r²SCAN run on TmAgTe2 (P3m1, no. 156) finished: bulk elastic modulus = 48 GPa
r²SCAN run on In2V2O7 (Fd-3m) finished: bulk elastic modulus = 213 GPa